formula  symmetry  system  method  result
Cu₂ZnSnTe₂Se₂  C2  (001) slab, Cu termination above Se  r2SCAN+rVV10  work function 5.2 eV
LaY₀.₅In₀.₅O₃  Pnma  random-alloy phase  DFT (r2SCAN)  mixing energy 4.8 meV/atom; interaction parameter 0.096 eV per shared site; density 6.54 g/cm³; volume above Vegard's law 0.0 %